DFT results

According to mBJ, zircon-type BVO (+1.5% isotropic strain within the (001) plane) has a theoretical minimum direct band gap of 3.308 eV.
According to HSE06, Cs4H4TeS3 in Cm has a theoretical minimum direct band gap of 2.378 eV.
According to B3PW91, ordered Cd0.5Hg0.5Se in Cm (-0.75% isotropic strain within the (001) plane) has a theoretical minimum direct band gap of 0.907 eV.
According to HSE06, Sr2HfO4 in Pbam (-1.5% biaxial strain in the (001) plane) has a theoretical minimum direct band gap of 5.021 eV, an energy difference ΔE with respect to the unstrained lattice of 5.327 meV/atom and an average in-plane stress (tensile positive) of -3.903 GPa.
According to GW (G₀W₀@r2SCAN), Cd3BeS4 in I-42m has a theoretical minimum direct band gap of 2.956 eV.
At the PBE0 level, AlLuLa2O6 in P2_1/c (in the unit cell of La2LuScO6) shows a theoretical minimum direct band gap of 6.861 eV.
According to PBEsol, Ba2GaNbO6 in Fm-3m (+1.5% biaxial strain in the (111) plane) has a theoretical minimum direct band gap of 3.274 eV.
According to HSE06, CdSrNBr in R-3m has a theoretical minimum direct band gap of 1.985 eV.
According to r2SCAN, Ba3SSe2 in Immm has a theoretical minimum direct band gap of 2.596 eV.
According to r2SCAN, CdZnS2 in Pmn21 has a theoretical minimum direct band gap of 1.984 eV.
According to WC, SrMg2SbBi in P3m1 (on the lattice of BaMg2SbBi) has a theoretical minimum direct band gap of 0.777 eV.
According to PBEsol, MgHg2ZnS4 in I-42m has a theoretical minimum direct band gap of 0.795 eV.
At the revM06 level, Rb3SeO4H in P-43m shows a theoretical minimum direct band gap of 6.253 eV.
According to PBEsol+D3(BJ), InAsS4 in I-4 (in the unit cell of InPS4) has a theoretical minimum direct band gap of 2.181 eV.
At the r2SCAN level, Mg3RbCs2H9 in R-3m (-3% axial strain in the [11-20] direction) shows a theoretical minimum direct band gap of 4.046 eV.
At the HSE06 level, Ga6As5Sb in P3m1 shows a theoretical minimum direct band gap of 0.424 eV.
According to optB88-vdW, Ag2Y2Se3S in Cm (P = 4 GPa) has a theoretical minimum direct band gap of 1.619 eV.
At the PBE0 level, InB4NAs4 in R3m (-2.4% isotropic strain within the (10-10) plane) shows a theoretical minimum direct band gap of 1.762 eV, an energy difference ΔE with respect to the unstrained lattice of 18.44 meV/atom and an average in-plane stress (tensile positive) of -9.108 GPa.
At the GW (G₀W₀@HSE06) level, YBiSbInO6 in R3 (P = 2 GPa) shows a theoretical minimum direct band gap of 4.653 eV.
According to LC-ωPBE, Na5NCl2 in R-3m has a theoretical minimum direct band gap of 5.339 eV.
At the HSE06 level, Rb2Cu2HfS4 in C222 (+1.5% uniaxial strain along [001]) shows a theoretical minimum direct band gap of 3.503 eV, an energy difference ΔE with respect to the unstrained lattice of 1.048 meV/atom and a longitudinal stress in uniaxial tension (+) or compression (−) of 0.897 GPa.
According to HSE06, Sr4Se3Te in I4/mmm (on the lattice of Ba4Se3Te) has a theoretical minimum direct band gap of 3.001 eV.
At the HSE06 level, ordered ZnS0.25Se0.75 in P3m1 ((0001)-plane biaxial strain: -1.5%, cell clamped out of plane) shows a theoretical minimum direct band gap of 2.523 eV, an energy difference ΔE with respect to the unstrained lattice of 5.005 meV/atom and an average in-plane stress (tensile positive) of -2.470 GPa.
At the HLE17 level, InGeSbSe4 in R3m (applied [11-20]–[0001] shear of +4.5%) shows a theoretical minimum direct band gap of 0.184 eV.
According to BEEF-vdW, AlB2N3 in Imm2 (P = 4 GPa) has a theoretical minimum direct band gap of 3.583 eV.
At the rev-vdW-DF2 level, TiAg3NaS4 in P-43m shows a theoretical minimum direct band gap of 1.862 eV.
At the WC level, ordered Rb0.5Li0.5Br in Immm (P = 1.5 GPa) shows a theoretical minimum direct band gap of 4.212 eV.
According to PBEsol, ordered MgSe0.75Te0.25 in Cm (+0.5% axial strain in the [010] direction) has a theoretical minimum direct band gap of 1.974 eV.
According to revPBE0, Cd2Hg2ZnTe5 in Cm has a theoretical minimum direct band gap of 1.478 eV.
At the HLE16 level, Zn4PbTe2Se3 in Cm shows a theoretical minimum direct band gap of 2.484 eV.
At the rev-vdW-DF2 level, Zr3Se3S2Te in P1 shows a theoretical minimum direct band gap of 0.862 eV.
At the r2SCAN+D3(BJ) level, Al2GaSc2N5 in R3m (in the unit cell of Sc2InAl2N5) shows a theoretical minimum direct band gap of 1.977 eV.